La3YIn4 (P4/mmm) by MGGAC => electronic DOS in a window of about ±0.2 eV centered on the Fermi energy 0.335 states/eV per atom